[DFT (r2SCAN)] melt-quenched amorphous InGaZnO4 (quench rate 3 K/ps), O atom (neighbours Ga at 1.79 Å (which has 3 O), In at 2.08 Å (5 O), In at 2.13 Å (6 O); 3.31 Å from the defect) at an O vacancy holding one H (charge 0; as H on metal; the missing O was bonded to 1 In, 1 Ga and 2 Zn; nearest metals Ga at 2.0 Å, In at 2.1 Å, Zn at 2.1 Å, Ga at 2.9 Å and Zn at 3.3 Å) (remark: a learned potential made the glass; this form is never the stable one in HSE06): s-orbital spin population in the atom's PAW sphere = 0.004 electrons, p-projected spin density integrated over the atomic PAW sphere = 0.049 electrons
[r²SCAN on r²SCAN+rVV10 geometries] bare β-Si3N4(0001), N atom (bonded to C and W) of intact adsorbed W(NtBu)2(NMe2)2, coverage 0.67 per nm² (remark: the surface is metastable, as it has a lower form; partly dissociated, with a bond stretched by over 18%): Bader effective charge of nitrogen in the ground state = -1.05 e
[r²SCAN with a full core hole] amorphous GaZnO_x (Ga/Zn = 5/1), O atom (neighbours Ga at 1.84 Å (which has 4 O), Ga at 1.87 Å (4 O), Ga at 1.97 Å (5 O); 3.14 Å from the defect) at an O vacancy (charge +2; the missing O was bonded to 3 Ga; nearest metals Ga at 1.5 Å, Ga at 2.0 Å, Ga at 2.8 Å, Ga at 3.0 Å and Ga at 3.4 Å), spectrum broadened by 1 eV, photon energies calibrated using the experimental ZnO peak (remark: such values missed their lab check; a learned potential made the glass): photon energy at which the O K-edge absorption cross section first reaches 0.25 Mb = 532.94 eV, O K-edge XAS centroid (528–548 eV) = 538.81 eV, photon energy of the 1st of 3 absorption maxima at the oxygen K edge = 534.5 eV, O K-edge XAS peak position (peak 2 of 3) = 537.8 eV, O K-edge XAS peak energy E_peak (3rd of 3) = 540.0 eV
[PBEsol on r²SCAN+rVV10 geometries] a (110) superlattice of perovskite SrTiO3 and SrZrO3, 2 and 2 cation planes in turn, stress-free, space group Pc, pseudocubic axes a ≤ b (remark: not checked against measurements): average Born effective charge of Zr along the a axis = 6.37 e, bb component of the Born effective charge tensor averaged over Zr sites = 6.37 e, site-averaged BEC of Zr along c = 6.00 e, average Born effective charge of O along the a axis = -2.96 e, bb component of the Born effective charge tensor averaged over O sites = -2.96 e, site-averaged BEC of O along c = -2.75 e